{"formula": "beta-Ga2O3", "sg": "C2/m", "case": "Ca_Ga-Sn_Ga complex, charge +1, spin 1/2, on the Ga site with 6 O at a mean 2.00 Å and the Ga site with 6 O at a mean 2.00 Å, about C1 symmetry, nucleus: O with 3 Ga at 1.86 to 1.95 Å, 2.76 Å from the atom with the most spin", "xc": "PBEsol on HSE06 geometries", "¹⁷O isotropic hyperfine coupling constant [MHz]": -5.86, "electron–nuclear dipolar coupling constant T for ¹⁷O (A∥ = A_iso + 2T) [MHz]": -11.5, "¹⁷O quadrupolar coupling constant CQ [MHz]": 5.81, "spin density integrated over the atom's Voronoi cell [electrons]": 0.072}